According to TASK on r2SCAN geometries, Si₃Ge:Sb (P-4m2, [Sb] = 1.9×10²⁰ cm⁻³, 1.56% of Ge sites) (non-SOC calculation, ordered alloy host at its undoped r2SCAN lattice constants, periodic neutral impurity array) (remark: not checked against measurements) has a ratio of free-electron concentration to dopant concentration of 1.
According to HSE06 on r2SCAN geometries, Ti-doped InGaZnO₄ (R3m, 25% of Zn sites substituted, 3.1×10²¹ cm⁻³) (crystalline, Ga and Zn in distinct layers, ordered neutral dopants, lattice constants fixed at pristine r2SCAN values, dopant site symmetry m, SOC neglected) (remark: not checked against measurements; another form is close in energy, and other methods may prefer it; one dopant per cell can't show mixed charge states) has a ratio of free-electron concentration to dopant concentration of 1.
At the TASK on r2SCAN geometries level, AlP (F-43m) with Se on 3.12% of the P sites (7.6×10²⁰ cm⁻³) (periodic array of neutral dopants, at the undoped r2SCAN lattice, no spin-orbit coupling) (remark: not checked against measurements) shows a ratio of free-electron concentration to dopant concentration of 1.
According to DFT (r2SCAN), InGaZnO4 (R3m) with Sc on 11.1% of the Zn sites (1.4×10²¹ cm⁻³) (crystal with Ga and Zn in separate layers, periodic array of neutral dopants, at the undoped r2SCAN lattice, no spin-orbit coupling) (remark: not checked against measurements) has a ratio of free-electron concentration to dopant concentration of 1.